DFT results

hcp Zn, r2SCAN structure; PBEsol + Boltzmann transport with a constant mean free path (remark: not checked against measurements); relative resistivity change in a transverse magnetic field (orbital effect, averaged over three axes, B times mean free path of 100 T nm): 1.7 %; relative resistivity change in a transverse magnetic field (orbital effect, averaged over three axes, B times mean free path of 1000 T nm): 33 %; longitudinal Lorentz-force magnetoresistance Δρ/ρ_0 (three-axis mean, B × mean free path = 100 T nm): 0.46 %; longitudinal Lorentz-force magnetoresistance Δρ/ρ_0 (three-axis mean, B × mean free path = 1000 T nm): 12 %
Nb3Te4 (space group P6_3/m), r2SCAN structure; LAK + Boltzmann transport with a constant mean free path (remark: not checked against measurements; without dispersion, so weakly bound layers or chains may lie too far apart); relative resistivity change in a transverse magnetic field (orbital effect, averaged over three axes, B times mean free path of 100 T nm): 2.0 %; relative resistivity change in a transverse magnetic field (orbital effect, averaged over three axes, B times mean free path of 1000 T nm): 83 %; longitudinal Lorentz-force magnetoresistance Δρ/ρ_0 (three-axis mean, B × mean free path = 100 T nm): 1.0 %; longitudinal Lorentz-force magnetoresistance Δρ/ρ_0 (three-axis mean, B × mean free path = 1000 T nm): 26 %
La4Si4I3 (space group C2/m), r2SCAN structure, axes b < c < a; LAK + Boltzmann transport with a constant mean free path (remark: not checked against measurements; without dispersion, so weakly bound layers or chains may lie too far apart); relative resistivity change in a transverse magnetic field (orbital effect, averaged over three axes, B times mean free path of 100 T nm): 4.2 %; relative resistivity change in a transverse magnetic field (orbital effect, averaged over three axes, B times mean free path of 1000 T nm): 110 %; longitudinal Lorentz-force magnetoresistance Δρ/ρ_0 (three-axis mean, B × mean free path = 100 T nm): 2.8 %; longitudinal Lorentz-force magnetoresistance Δρ/ρ_0 (three-axis mean, B × mean free path = 1000 T nm): 39 %
La3Pd4 (space group R-3), r2SCAN structure; PBEsol + Boltzmann transport with a constant mean free path (remark: not checked against measurements); relative resistivity change in a transverse magnetic field (orbital effect, averaged over three axes, B times mean free path of 100 T nm): 3.7 %; relative resistivity change in a transverse magnetic field (orbital effect, averaged over three axes, B times mean free path of 1000 T nm): 94 %; longitudinal Lorentz-force magnetoresistance Δρ/ρ_0 (three-axis mean, B × mean free path = 100 T nm): 2.0 %; longitudinal Lorentz-force magnetoresistance Δρ/ρ_0 (three-axis mean, B × mean free path = 1000 T nm): 39 %
SnMo6S8 Chevrel phase, r2SCAN structure; r²SCAN + SOC + Boltzmann transport with a constant mean free path (remark: not checked against measurements); relative resistivity change in a transverse magnetic field (orbital effect, averaged over three axes, B times mean free path of 100 T nm): 1.6 %; relative resistivity change in a transverse magnetic field (orbital effect, averaged over three axes, B times mean free path of 1000 T nm): 50 %; longitudinal Lorentz-force magnetoresistance Δρ/ρ_0 (three-axis mean, B × mean free path = 100 T nm): 0.91 %; longitudinal Lorentz-force magnetoresistance Δρ/ρ_0 (three-axis mean, B × mean free path = 1000 T nm): 21 %
CaPd5 (space group P6/mmm), r2SCAN structure; PBEsol + Boltzmann transport with a constant mean free path (remark: not checked against measurements); relative resistivity change in a transverse magnetic field (orbital effect, averaged over three axes, B times mean free path of 100 T nm): 2.2 %; relative resistivity change in a transverse magnetic field (orbital effect, averaged over three axes, B times mean free path of 1000 T nm): 47 %; longitudinal Lorentz-force magnetoresistance Δρ/ρ_0 (three-axis mean, B × mean free path = 100 T nm): 1.0 %; longitudinal Lorentz-force magnetoresistance Δρ/ρ_0 (three-axis mean, B × mean free path = 1000 T nm): 19 %
B2 YAl, r2SCAN structure; r²SCAN + Boltzmann transport with a constant mean free path (remark: not checked against measurements); relative resistivity change in a transverse magnetic field (orbital effect, averaged over three axes, B times mean free path of 100 T nm): 0.66 %; relative resistivity change in a transverse magnetic field (orbital effect, averaged over three axes, B times mean free path of 1000 T nm): 39 %; longitudinal Lorentz-force magnetoresistance Δρ/ρ_0 (three-axis mean, B × mean free path = 100 T nm): 0.070 %; longitudinal Lorentz-force magnetoresistance Δρ/ρ_0 (three-axis mean, B × mean free path = 1000 T nm): 1.1 %
Y5Ge3 (space group P6_3/mcm), r2SCAN structure; LAK + Boltzmann transport with a constant mean free path (remark: not checked against measurements); relative resistivity change in a transverse magnetic field (orbital effect, averaged over three axes, B times mean free path of 100 T nm): 2.0 %; relative resistivity change in a transverse magnetic field (orbital effect, averaged over three axes, B times mean free path of 1000 T nm): 41 %; longitudinal Lorentz-force magnetoresistance Δρ/ρ_0 (three-axis mean, B × mean free path = 100 T nm): 0.76 %; longitudinal Lorentz-force magnetoresistance Δρ/ρ_0 (three-axis mean, B × mean free path = 1000 T nm): 12 %
Nb5GaSn2 (space group I4/mcm), r2SCAN structure; HSE06 + Boltzmann transport with a constant mean free path (remark: not checked against measurements); relative resistivity change in a transverse magnetic field (orbital effect, averaged over three axes, B times mean free path of 100 T nm): 4.9 %; relative resistivity change in a transverse magnetic field (orbital effect, averaged over three axes, B times mean free path of 1000 T nm): 74 %; longitudinal Lorentz-force magnetoresistance Δρ/ρ_0 (three-axis mean, B × mean free path = 100 T nm): 2.3 %; longitudinal Lorentz-force magnetoresistance Δρ/ρ_0 (three-axis mean, B × mean free path = 1000 T nm): 21 %
Nb3Si (space group I-4), r2SCAN structure; r²SCAN + SOC + Boltzmann transport with a constant mean free path (remark: not checked against measurements); relative resistivity change in a transverse magnetic field (orbital effect, averaged over three axes, B times mean free path of 100 T nm): 4.1 %; relative resistivity change in a transverse magnetic field (orbital effect, averaged over three axes, B times mean free path of 1000 T nm): 86 %; longitudinal Lorentz-force magnetoresistance Δρ/ρ_0 (three-axis mean, B × mean free path = 100 T nm): 1.6 %; longitudinal Lorentz-force magnetoresistance Δρ/ρ_0 (three-axis mean, B × mean free path = 1000 T nm): 26 %
YOsB4 (space group Pbam), r2SCAN structure, axes c < a < b; PBEsol + Boltzmann transport with a constant mean free path (remark: not checked against measurements); relative resistivity change in a transverse magnetic field (orbital effect, averaged over three axes, B times mean free path of 100 T nm): 1.9 %; relative resistivity change in a transverse magnetic field (orbital effect, averaged over three axes, B times mean free path of 1000 T nm): 51 %; longitudinal Lorentz-force magnetoresistance Δρ/ρ_0 (three-axis mean, B × mean free path = 100 T nm): 0.74 %; longitudinal Lorentz-force magnetoresistance Δρ/ρ_0 (three-axis mean, B × mean free path = 1000 T nm): 13 %
Ti2Ni-type Hf2Rh, r2SCAN structure; r²SCAN + Boltzmann transport with a constant mean free path (remark: not checked against measurements); relative resistivity change in a transverse magnetic field (orbital effect, averaged over three axes, B times mean free path of 100 T nm): 2.8 %; relative resistivity change in a transverse magnetic field (orbital effect, averaged over three axes, B times mean free path of 1000 T nm): 48 %; longitudinal Lorentz-force magnetoresistance Δρ/ρ_0 (three-axis mean, B × mean free path = 100 T nm): 0.62 %; longitudinal Lorentz-force magnetoresistance Δρ/ρ_0 (three-axis mean, B × mean free path = 1000 T nm): 7.5 %
CrB-type HfNi, r2SCAN structure, axes a < c < b; LAK + Boltzmann transport with a constant mean free path (remark: not checked against measurements); relative resistivity change in a transverse magnetic field (orbital effect, averaged over three axes, B times mean free path of 100 T nm): 1.0 %; relative resistivity change in a transverse magnetic field (orbital effect, averaged over three axes, B times mean free path of 1000 T nm): 35 %; longitudinal Lorentz-force magnetoresistance Δρ/ρ_0 (three-axis mean, B × mean free path = 100 T nm): 0.57 %; longitudinal Lorentz-force magnetoresistance Δρ/ρ_0 (three-axis mean, B × mean free path = 1000 T nm): 17 %
LuCoGe2 (space group Cmcm), r2SCAN structure, axes a < c < b; HSE06 + Boltzmann transport with a constant mean free path (remark: not checked against measurements); relative resistivity change in a transverse magnetic field (orbital effect, averaged over three axes, B times mean free path of 100 T nm): 1.4 %; relative resistivity change in a transverse magnetic field (orbital effect, averaged over three axes, B times mean free path of 1000 T nm): 37 %; longitudinal Lorentz-force magnetoresistance Δρ/ρ_0 (three-axis mean, B × mean free path = 100 T nm): 0.67 %; longitudinal Lorentz-force magnetoresistance Δρ/ρ_0 (three-axis mean, B × mean free path = 1000 T nm): 16 %
Li2PdAl (space group F-43m), r2SCAN structure; HSE06 + Boltzmann transport with a constant mean free path (remark: not checked against measurements); relative resistivity change in a transverse magnetic field (orbital effect, averaged over three axes, B times mean free path of 100 T nm): 0.46 %; relative resistivity change in a transverse magnetic field (orbital effect, averaged over three axes, B times mean free path of 1000 T nm): 18 %; longitudinal Lorentz-force magnetoresistance Δρ/ρ_0 (three-axis mean, B × mean free path = 100 T nm): 0.17 %; longitudinal Lorentz-force magnetoresistance Δρ/ρ_0 (three-axis mean, B × mean free path = 1000 T nm): 5.9 %
ScAuGe (space group P63mc), r2SCAN structure; HSE06 + Boltzmann transport with a constant mean free path (remark: not checked against measurements; its Fermi surface is small, so slight doping could change this greatly); relative resistivity change in a transverse magnetic field (orbital effect, averaged over three axes, B times mean free path of 100 T nm): 1.9 %; relative resistivity change in a transverse magnetic field (orbital effect, averaged over three axes, B times mean free path of 1000 T nm): 110 %; longitudinal Lorentz-force magnetoresistance Δρ/ρ_0 (three-axis mean, B × mean free path = 100 T nm): 0.28 %; longitudinal Lorentz-force magnetoresistance Δρ/ρ_0 (three-axis mean, B × mean free path = 1000 T nm): 7.4 %
Re3P4 (space group C2/m), r2SCAN structure, axes b < c < a; LAK + Boltzmann transport with a constant mean free path (remark: not checked against measurements); relative resistivity change in a transverse magnetic field (orbital effect, averaged over three axes, B times mean free path of 100 T nm): 1.1 %; relative resistivity change in a transverse magnetic field (orbital effect, averaged over three axes, B times mean free path of 1000 T nm): 31 %; longitudinal Lorentz-force magnetoresistance Δρ/ρ_0 (three-axis mean, B × mean free path = 100 T nm): 0.78 %; longitudinal Lorentz-force magnetoresistance Δρ/ρ_0 (three-axis mean, B × mean free path = 1000 T nm): 22 %
kingstonite (Rh3S4), r2SCAN structure, axes c < a < b; r²SCAN + Boltzmann transport with a constant mean free path (remark: not checked against measurements); relative resistivity change in a transverse magnetic field (orbital effect, averaged over three axes, B times mean free path of 100 T nm): 0.86 %; relative resistivity change in a transverse magnetic field (orbital effect, averaged over three axes, B times mean free path of 1000 T nm): 29 %; longitudinal Lorentz-force magnetoresistance Δρ/ρ_0 (three-axis mean, B × mean free path = 100 T nm): 0.47 %; longitudinal Lorentz-force magnetoresistance Δρ/ρ_0 (three-axis mean, B × mean free path = 1000 T nm): 20 %
ZrPtGa (space group P-62m), r2SCAN structure; HSE06 + Boltzmann transport with a constant mean free path (remark: not checked against measurements); relative resistivity change in a transverse magnetic field (orbital effect, averaged over three axes, B times mean free path of 100 T nm): 1.2 %; relative resistivity change in a transverse magnetic field (orbital effect, averaged over three axes, B times mean free path of 1000 T nm): 49 %; longitudinal Lorentz-force magnetoresistance Δρ/ρ_0 (three-axis mean, B × mean free path = 100 T nm): 0.92 %; longitudinal Lorentz-force magnetoresistance Δρ/ρ_0 (three-axis mean, B × mean free path = 1000 T nm): 28 %
LaPd2Ga2 (space group P4/nmm), r2SCAN structure; LAK + Boltzmann transport with a constant mean free path (remark: not checked against measurements; a lower, magnetic state may exist); relative resistivity change in a transverse magnetic field (orbital effect, averaged over three axes, B times mean free path of 100 T nm): 3.2 %; relative resistivity change in a transverse magnetic field (orbital effect, averaged over three axes, B times mean free path of 1000 T nm): 75 %; longitudinal Lorentz-force magnetoresistance Δρ/ρ_0 (three-axis mean, B × mean free path = 100 T nm): 1.5 %; longitudinal Lorentz-force magnetoresistance Δρ/ρ_0 (three-axis mean, B × mean free path = 1000 T nm): 23 %
LiGe (space group I4_1/a), r2SCAN structure; r²SCAN + SOC + Boltzmann transport with a constant mean free path (remark: not checked against measurements; its Fermi surface is small, so slight doping could change this greatly); relative resistivity change in a transverse magnetic field (orbital effect, averaged over three axes, B times mean free path of 100 T nm): 3.3 %; relative resistivity change in a transverse magnetic field (orbital effect, averaged over three axes, B times mean free path of 1000 T nm): 160 %; longitudinal Lorentz-force magnetoresistance Δρ/ρ_0 (three-axis mean, B × mean free path = 100 T nm): 1.2 %; longitudinal Lorentz-force magnetoresistance Δρ/ρ_0 (three-axis mean, B × mean free path = 1000 T nm): 21 %
YMoC2 (space group Pnma), r2SCAN structure, axes b < a < c; r²SCAN + Boltzmann transport with a constant mean free path (remark: not checked against measurements); relative resistivity change in a transverse magnetic field (orbital effect, averaged over three axes, B times mean free path of 100 T nm): 2.2 %; relative resistivity change in a transverse magnetic field (orbital effect, averaged over three axes, B times mean free path of 1000 T nm): 60 %; longitudinal Lorentz-force magnetoresistance Δρ/ρ_0 (three-axis mean, B × mean free path = 100 T nm): 0.89 %; longitudinal Lorentz-force magnetoresistance Δρ/ρ_0 (three-axis mean, B × mean free path = 1000 T nm): 19 %
Lu4PdGa12 (space group Im-3m), r2SCAN structure; r²SCAN + SOC + Boltzmann transport with a constant mean free path (remark: not checked against measurements); relative resistivity change in a transverse magnetic field (orbital effect, averaged over three axes, B times mean free path of 100 T nm): 8.4 %; relative resistivity change in a transverse magnetic field (orbital effect, averaged over three axes, B times mean free path of 1000 T nm): 240 %; longitudinal Lorentz-force magnetoresistance Δρ/ρ_0 (three-axis mean, B × mean free path = 100 T nm): 4.7 %; longitudinal Lorentz-force magnetoresistance Δρ/ρ_0 (three-axis mean, B × mean free path = 1000 T nm): 40 %
A7 P, r2SCAN structure; r²SCAN + Boltzmann transport with a constant mean free path (remark: not checked against measurements; without dispersion, so weakly bound layers or chains may lie too far apart); relative resistivity change in a transverse magnetic field (orbital effect, averaged over three axes, B times mean free path of 100 T nm): 4.2 %; relative resistivity change in a transverse magnetic field (orbital effect, averaged over three axes, B times mean free path of 1000 T nm): 120 %; longitudinal Lorentz-force magnetoresistance Δρ/ρ_0 (three-axis mean, B × mean free path = 100 T nm): 1.9 %; longitudinal Lorentz-force magnetoresistance Δρ/ρ_0 (three-axis mean, B × mean free path = 1000 T nm): 38 %